Calculations on a sheet of Ge4SSe2Te [Pm] (2 layers) with HSE06 yield a theoretical direct band gap of 1.615 eV.